Q: What does r²SCAN+rVV10 give for CuTaO3 [No. 167]?
A: The volume per atom is 10.9 Å3/atom.

Task: estimate the r²SCAN+U result for Mn3MoO6 [No. 148].
Answer: ΔHf -2.00 eV/atom

Q: What does r2SCAN give for Nb2MnBe2Al [No. 63]?
A: The ΔHf is -0.25 eV/atom.

Task: estimate the r²SCAN+U result for Be2V(PO4)2 [No. 14].
Answer: largest local moment 2.19 μ_B, Js 0.00 T and lowest energy among non-FM spin configurations, referenced to FM -7 meV per magnetic atom

Task: estimate the r²SCAN+U result for gamma-copper pyrovanadate.
Answer: mass density 4.22 g/cm3 and E_compound − E_competing phases 6 meV atom⁻¹
Measurements on Cu2V2O7 (β (ziesite), C2/c) find a density of 3.869 g/cm³ (calculated from X-ray cell).

Task: estimate the r2SCAN result for TiTa3N6 [C2/m].
Answer: volume per atom 12.1 Å3/atom

Task: estimate the r²SCAN+DMFT on the frontier bands at 600 K result for YCrO4 [I41/amd] (bands: r2scan, kelvin: 600).
Answer: instantaneous m_loc along one axis (DMFT, frontier bands) 1 μ_B

Q: What does r²SCAN+rVV10 give for TaNb2Se5 [C2221] (remark: the magnetic order is undecided)?
A: The largest local moment is 1.00 μ_B, the Js is 0.04 T, the magnitude of the spin polarisation P at the Fermi energy is 24 % and the lowest energy among non-FM spin configurations, referenced to FM is 0.0 meV per magnetic atom.

Q: What does r2SCAN give for the (20-23) face of C14 NbFe2?
A: The surface energy per unit area is 2.75 J/m2.

Q: What does the learned potential PET-MAD, at its own relaxed structure and not DFT's give for InAl3N4 [No. 156]?
A: The volume after relaxation with a machine learning potential is 11.34 Å3/atom, the ML-potential energy of formation for structures optimised with the same potential is -1.080 eV/atom and the MLIP energy above competing phases (MLIP-relaxed structures) is 157 meV atom⁻¹.

Q: What does r2SCAN give for HfAg2 [No. 139]?
A: The mass density is 11.85 g/cm3, the energy of cohesion is 4.02 eV/atom and the Fermi-level density of states is 0.297 per eV per atom.

Task: estimate the r2SCAN result for Mg2ZnO3 [No. 71].
Answer: mass density 4.75 g/cm3, E_compound − E_competing phases 30 meV atom⁻¹ and energy of cohesion 4.73 eV/atom

Task: estimate the r2SCAN result for Zn3TiO5 [No. 7].
Answer: volume per atom 11.1 Å3/atom

Task: estimate the r²SCAN+rVV10 result for Cs2SnI4 [No. 64].
Answer: total magnetic moment per atom 0.00 Bohr magnetons per atom

Task: estimate the r²SCAN+rVV10 result for HgZn2In4Se9 [No. 156].
Answer: total magnetic moment per atom 0.00 Bohr magnetons per atom

Task: estimate the PBEsol result for MnFe3Al8 [No. 136] (remark: the magnetic order is undecided).
Answer: largest local moment 1.01 μ_B, Js 0.00 T, magnitude of the spin polarisation P at the Fermi energy 0.00 % and lowest energy among non-FM spin configurations, referenced to FM -2 meV per magnetic atom

Task: estimate the r²SCAN+rVV10 result for LaGeO2(PO4) [No. 2].
Answer: ΔHf -2.75 eV/atom

Q: What does r²SCAN+rVV10 give for Hf2MoO7 [No. 4]?
A: The calculated direct band gap is 3.18 eV.

Task: estimate the r²SCAN+U result for Fe2TiO5 (ferric titanate) [No. 12].
Answer: largest local moment 3.94 μ_B, Js 0.00 T and lowest energy among non-FM spin configurations, referenced to FM -181.5 meV per magnetic atom

Task: estimate the r2SCAN result for MoO (molybdenum monoxide) [No. 12].
Answer: ΔHf -1.48 eV/atom

Q: What does r2SCAN give for Co3In4Ga3 [Im-3m]?
A: The largest local moment is 1.35 μ_B, the Js is 0.00 T, the magnitude of the spin polarisation P at the Fermi energy is 0.00 % and the lowest energy among non-FM spin configurations, referenced to FM is -40 meV per magnetic atom.

Task: estimate the r²SCAN+U result for LaMnHfO5 [P1].
Answer: total magnetic moment per atom 0.00 Bohr magnetons per atom

Task: estimate the r²SCAN+rVV10 result for AlTiS3 [No. 2].
Answer: mass density 2.94 g/cm3, E_compound − E_competing phases 89 meV atom⁻¹, energy of cohesion 4.95 eV/atom and Fermi-level density of states 0.13 per eV per atom

Task: estimate the r²SCAN+rVV10 result for LaSbAs2 [No. 8].
Answer: ΔHf -0.92 eV/atom